Simulation summary

DFT-HSE06 predicts that Pb4SnSTe4 (I4/mmm) (-1.6% uniaxial strain along [001]) has a calculated Eg^dir of 0.628 eV.
WC gives IrF3 (iridium(III) fluoride) (No. 167) (remark: doubtful) an electron band mass of 8.68 m₀.
HSE06+D3 gives C6H16Ga2Cl4N2 (No. 2) (cell parameters taken from C6H16Al2Cl4N2) a calculated Eg^dir of 6.421 eV.
Experimentally, BeO (P63mc) has a bulk modulus of 228 GPa. PET-OMat-S (machine-learned potential) predicts that BeO (beryllium monoxide) (No. 225) has a bulk modulus K of 211 GPa.